DFT results

Within LDA, neutral Zn_i in Mg2CdZnO4 [P3m1, No. 156] (32-atom supercell, elemental reference states) (remark: doubtful: it includes the strain energy of another functional's geometry) is found to have a formation energy of 1.49 eV.